Computed values

- m-ZrO2, Ta-Mg pair (Ta_Zr–Mg_Zr), charge -1, atom: Ta with 7 O at 1.95 to 2.26 Å, part of the defect: r²SCAN Bader charge of Ta (ground state) 2.92 e
- RuSi [Pm-3m], Ta migration by the vacancy mechanism, on Si's site, paired with a vacancy of Si: r²SCAN Bader charge of Ta (in the lowest state) 1.51 e, magnetic moment of Ta (in the lowest state) 0 μB, relaxation volume (in the lowest state) 1.3 Å³, shortest Ta-Ru distance (in the lowest state) 2.55 Å, shortest Ta-Si distance (in the lowest state) 2.91 Å
- cubic NiSi2 [Fm-3m], Ta replacing Ni: r²SCAN Bader charge of Ta 0.60 e, magnetic moment of Ta 0.44 μB, relaxation volume 15.8 Å³, shortest Ta-Si distance 2.49 Å
- bare θ-TaN(0001), ending in Ta, surface Ta atom (bonded to H and 3 N, and to Si of the adsorbate; level with the adsorbate-free surface's top heavy atom) beside reacted SiMe3(NMe2) (split into C4H12NSi (on Ta), CH2 (on Ta) and H (on Ta)), θ = 1.12 nm⁻²: r2SCAN on r2SCAN+rVV10 geometries (remark: the surface is metastable, as it has a lower form; other products may be lower) Bader charge of Ta (ground state) 1.10 e, Bader charge of Ta (with the core hole, counting its charge) 0.43 e
- cubic Ir [Fm-3m], cleavage through a sheet of Ta on Ir sites in the (111) plane, Ta coverage 3.91 atoms nm⁻² or 1 per 4 primitive 1×1 cells of the plane, no net cell charge, cut through a 2.22 Å interlayer gap, Ta embedded in the bulk before separation: r²SCAN Bader charge of Ta 1.74 e, shortest Ta-Ir distance 2.718 Å, expansion normal to the sheet 0.08 Å
- TiAlN2 [I41/amd], Ta on Al's site, an ordered alloy: r²SCAN Bader charge of Ta 1.96 e, magnetic moment of Ta 0 μB, relaxation volume 4.8 Å³, shortest Ta-N distance 2.10 Å
- an extra Ta atom in amorphous Zr41Si11N48, relaxed from the largest voids, mean over sites: r²SCAN (remark: a learned potential made the glass) Bader charge of Ta (at rest) 1.55 e, Bader volume of Ta (at rest) 15.6 Å³, magnetic moment of Ta (at rest) 0 μB, distance from Ta to its nearest atom (at rest) 2.02 Å
- interstitial Ta in amorphous Ru80P20, largest interstitial voids as initial sites, relaxed, arithmetic mean over sites: r²SCAN (remark: a learned potential made the glass) Bader charge of Ta (at the easiest hop's saddle) 1.46 e, Bader volume of Ta (at the easiest hop's saddle) 12.4 Å³, magnetic moment of Ta (at the easiest hop's saddle) 0 μB, distance from Ta to its nearest atom (at the easiest hop's saddle) 2.51 Å
- bare Ta(110) surface, surface Ta atom (bonded to 10 Ta, and to 2 C of the adsorbate; level with the adsorbate-free surface's top heavy atom; one of 2 alike) beside intact adsorbed hexafluoroacetylacetone (enol), θ = 0.81 nm⁻²: r2SCAN on r2SCAN+rVV10 geometries Bader charge of Ta (ground state) 0.38 e, Bader charge of Ta (with the core hole, counting its charge) -0.38 e, range of the initial-state Ta 4f7/2 shifts over the like atoms (highest less lowest) 0.14 eV
- cubic TiRu [Pm-3m], Ta diffusing by the vacancy mechanism, Ti-site substitutional–vacancy pair, vacancy also on the Ti site: r²SCAN Bader charge of Ta (in the lowest state) 1.21 e, magnetic moment of Ta (in the lowest state) 0 μB, relaxation volume (in the lowest state) -3.7 Å³, shortest Ta-Ru distance (in the lowest state) 2.62 Å, shortest Ta-Ti distance (in the lowest state) 3.08 Å
- orthorhombic Ni2Si [Pnma], Ta replacing Si: r²SCAN Bader charge of Ta 1.33 e, magnetic moment of Ta 0 μB, relaxation volume 7.7 Å³, shortest Ta-Ni distance 2.42 Å, shortest Ta-Si distance 2.98 Å
- single Ta atom on a free-standing 1H-MoS2 sheet one layer thick, with one S vacancy on its upper face, stretched 6% biaxially, as adsorbed, bottom-side approach: r2SCAN+rVV10 Bader charge of Ta 1.15 e, Hirshfeld moment of Ta 0.01 μB, net spin moment 1 μB, shortest Ta-S distance 2.45 Å, shortest Ta-Mo distance 2.55 Å